freestanding (112)-oriented tetragonal ZrO₂ (P42/nmc) thin film with a thickness of 8 cation layers, Miller indices referred to a 3.6 × 3.6 × 5.2 Å cell, NH substituted for O, 3 per 37 Å² surface cell on each side / r2SCAN+rVV10 (remark: not checked against measurements) / surface stress along the cell's 5.08 Å edge (positive if tensile) -3.25 N/m / surface stress perpendicular to the cell's 5.08 Å edge (positive if tensile) 7.26 N/m / magnitude of the shear surface stress along the cell's 5.08 Å edge 0.03 N/m